First-principles data

r2SCAN gives an In atom (bonded to 5 O; 2.60 Å from the defect) at an O vacancy holding two H (charge 0; as two H on metals; the missing O was bonded to 2 Ga and 2 Zn; nearest metals Ga at 1.8 Å, Zn at 2.1 Å, Ga at 2.7 Å, Zn at 2.7 Å and Zn at 3.6 Å) in low-density non-crystalline InGaZnO4 (mass density 5.24 g/cm³) (remark: such values missed their lab check, which had only other elements; a learned potential made the glass; includes a lasting rearrangement of the glass; the sign means little, as η is near 1) a ¹¹⁵In quadrupolar coupling constant C_Q of 234 MHz and an EFG asymmetry parameter η of 0.93.